Calculated properties

* cubic Y$_2$O$_3$, fluorine–germanium defect pair ($\mathrm{F_{O}}$–$\mathrm{Ge_{Y}}$), charge +2, on the Y site with 6 O at 2.25 to 2.33 Å, atom: Ge with 4 O at 1.80 to 1.83 Å, part of the defect: PBEsol ΔSCF on r2SCAN geometries (remark: such values missed their lab check) Ge 2p XPS chemical shift vs. Ge on the Y site (q = +1) 0.26 eV
* clean Si$_{0.5}$Ge$_{0.5}$(100)-p(2×2) with buckled dimers, Zn atom (in C2H5Zn; bonded to C, and to Ge of the surface) of reacted ZnEt2 (split into C2H5Zn (on Ge) and C2H5 (on Si)), at a coverage of 0.82/nm²: r2SCAN ΔSCF on r2SCAN+rVV10 geometries (remark: its lab check passed, but had no case like this; one random arrangement of the alloy; its calibration, in a metal, may not carry over; other products may be lower) Zn 2p3/2 core ionization energy (relative to the vacuum level of the surface with no adsorbate, calibrated using one experimental peak) 1027.47 eV
* rutile SnO$_2$, yttrium substituting for tin ($\mathrm{Y_{Sn}}$), charge 0, spin 1/2, about Cs symmetry, nucleus: Sn with 6 O at 2.03 to 2.08 Å, 4.96 Å from the atom with the most spin, mean of 2 alike: DD-PBE0 on HSE06 geometries spin-up minus spin-down electron count in the atom's Voronoi cell 0.000 electrons
* gas-phase proton-transfer reaction SiH$_2$I$_2$ + CH$_3$CH(CH$_3$)OH → SiH$_2$IOCH(CH$_3$)$_2$ + HI: transition-state theory with Eckart tunneling on PW6B95-D3(BJ)//ωB97X-D3(BJ) (remark: the same calculation in ωB97M-V missed its lab check on rates) log10 k$_{HPL}$ at 100 °C (k in cm³/molecule/s) -18.2, log10 k$_{HPL}$ at 200 °C (k in cm³/molecule/s) -17.7, log10 k$_{HPL}$ at 300 °C (k in cm³/molecule/s) -17.3, log10 k$_{HPL}$ at 400 °C (k in cm³/molecule/s) -17.0
* aqueous cleavage of the Si-B bond of Si(OH)3-BH3⁻ (a cluster model of boron-doped silicon) by F⁻, 1 M etchant, +3 explicit H2O, dissociative route: r2SCAN-D4/SMD//B3LYP-D4 (remark: this method missed its lab check; continuum solvation is poor at so high a charge) ΔG(separated reactants → reactant complex) at 25 °C 24.3 kJ mol⁻¹, Gibbs free energy of the first transition state (H transfer) relative to the separated reactants at 25 °C 126.4 kJ mol⁻¹, Gibbs energy at 25 °C of intermediate 1 (bond not yet cleaved) with respect to the infinitely separated reactants 37.6 kJ mol⁻¹, free energy at 25 °C of the second activated complex (3 hydrogen transfers) relative to the sum of the individual reactant free energies 57.2 kJ mol⁻¹, Gibbs energy of the second reaction intermediate referenced to the infinitely separated reactants (after bond scission, with no group in its place, 25 °C) 38.3 kJ mol⁻¹, ΔG(isolated reactants → TS3) at 25 °C with the Si-F bond forming in TS3 65.7 kJ mol⁻¹
* (CH$_3$)$_3$CNH$_2$* → (CH$_3$)$_3$CNH* + H* on Mo(110) already carrying 1.8 × 10¹⁴ CH$_2$CHCHCH$_2$/cm², 1.12 nm² surface supercell: r2SCAN+rVV10//rev-vdW-DF2 (remark: the same calculation in rev-vdW-DF2 missed its lab check on clean surfaces' barriers; the layer has a lower arrangement that the search missed) E$_a$ from the adsorbed reactant 0.67 eV, ΔΔE_TS (covered − clean, each vs. gas phase) 0.20 eV
* Al(CH$_3$)$_2$Cl(ads) on Al$_3$Ti(110) with Al termination and a precoverage of 17.1 Al/nm², 1.4 nm² surface supercell: rev-vdW-DF2 minimum Al(ads)-Al(surf) bond distance 2.71 angstrom, shortest Cl–Al bond length between adsorbate and surface 2.37 angstrom, intra-adsorbate Al–C bond length 1.97 angstrom, intra-adsorbate Al–Cl bond length 2.35 angstrom
* thermal Ni ALD on Ni(111) using Ni(Me-amd)2 followed by SiH$_4$, doses: 10 Pa for 2 s then 100 Pa for 10 s, with 5 s purges, Me-amd: N,N'-dimethylacetamidinate: a mean-field microkinetic model on optB88-vdW//rev-vdW-DF2 (worse than guessing on published processes) (remark: this model missed its lab check; the model has no sink for the precursor's carbon, so any that stays limits growth; no growth of Ni, with solid Si favoured; that may be false, as this functional puts deposition too far uphill) net Ni growth per cycle at 100 °C 0.00 atoms/nm², net Ni growth per cycle at 200 °C 0.00 atoms/nm², net Ni growth per cycle at 300 °C 0.00 atoms/nm², net Ni growth per cycle at 400 °C 0.00 atoms/nm²